orthorhombic SiC (silicon carbide) (Amm2, orthorhombic), Si$_{\mathrm{C}}^{0}$ center (next to 1 C), 48-atom cell, C-rich / optB88-vdW (remark: doubtful: it includes the strain energy of another functional's geometry) / ΔE$_f$: 1.51 eV
hexagonal Zr$_5$Sn$_3$N (P6$_3$/mcm, hexagonal), V$_{\mathrm{Zr}}^{0}$ center (17-fold site), 36-atom cell, from the pure elements / DFT (r2SCAN) / ΔE$_f$: 3.24 eV
trigonal Al$_5$BN$_3$As$_3$ (P3m1, trigonal), B$_{\mathrm{Al}}^{0}$ center (site 1 of 5), 48-atom cell, from the pure elements / DFT (LDA) (remark: doubtful: it includes the strain energy of another functional's geometry) / ΔE$_f$: 3.72 eV
cubic TaNi$_4$Cu (F-43m, cubic), C$_{\mathrm{i}}^{0}$ center, 24-atom cell, from the pure elements / DFT (PBEsol) / ΔE$_f$: 2.10 eV
Ti4N2PSb (P-6m2), neutral Sb vacancy, 32-atom cell, from the pure elements / optB88-vdW (remark: doubtful: it includes the strain energy of another functional's geometry) / ΔE$_f$: 0.51 eV
monoclinic Cd$_5$B$_3$O$_9$F (Cm, monoclinic), V$_{\mathrm{Cd}}^{0}$ center (next to 6 O), 36-atom cell, from the pure elements / hybrid DFT (HSE06) (remark: doubtful: it includes the strain energy of another functional's geometry) / ΔE$_f$: 5.96 eV
tetragonal Zr$_2$Ir$_2$NiCuAl$_2$ (P-4m2, tetragonal), Ni$_{\mathrm{Al}}^{0}$ center, 32-atom cell, from the pure elements / DFT (r2SCAN) / ΔE$_f$: 1.85 eV
tetragonal TiNi$_6$Ge (P4/mmm, tetragonal), Ge$_{\mathrm{Ti}}^{0}$ center, 32-atom cell, from the pure elements / DFT (r2SCAN) / ΔE$_f$: 1.08 eV
In7P2As2Sb3 (I-4m2), neutral As vacancy, 28-atom cell, from the pure elements / hybrid DFT (HSE06) (remark: doubtful: it includes the strain energy of another functional's geometry) / ΔE$_f$: 2.37 eV
monoclinic Pt$_3$Ni$_5$GeSi$_3$ (Pm, monoclinic), O$_{\mathrm{i}}^{0}$ center, 24-atom cell, from the pure elements / OFR2 (remark: doubtful: it includes the strain energy of another functional's geometry) / ΔE$_f$: 0.69 eV
monoclinic ScSb$_3$Se$_3$Te$_3$ (Cm, monoclinic), V$_{\mathrm{Te}}^{0}$ center (site 1 of 3), 30-atom cell, from the pure elements / r2SCAN+D3(BJ) / ΔE$_f$: 1.65 eV
tetragonal Pt$_9$CuSn$_2$ (P4/mmm, tetragonal), V$_{\mathrm{Sn}}^{0}$ center, 24-atom cell, from the pure elements / DFT (PBEsol) / ΔE$_f$: 2.91 eV
Sr2MgPt4Ga3 (P-4m2), neutral Pt-on-Mg antisite, 40-atom cell, from the pure elements / DFT (r2SCAN) / ΔE$_f$: 0.65 eV
Cu3AlS4 (I-42m), neutral Al-on-Cu antisite (site 1 of 2), 40-atom cell, from the pure elements / optB88-vdW (remark: doubtful: it includes the strain energy of another functional's geometry) / ΔE$_f$: -2.74 eV
monoclinic ordered BeZn$_2$Se$_{0.5}$Te$_{2.5}$ (Cm, monoclinic), Se$_{\mathrm{Te}}^{0}$ center (site 2 of 5), 36-atom cell, from the pure elements / r2SCAN+SOC (remark: doubtful: it includes the strain energy of another functional's geometry) / ΔE$_f$: -0.67 eV
Hf3ZrC2N2 (P4mm), neutral Hf vacancy (site 3 of 3), 32-atom cell, from the pure elements / SCAN (remark: doubtful: it includes the strain energy of another functional's geometry) / ΔE$_f$: 3.96 eV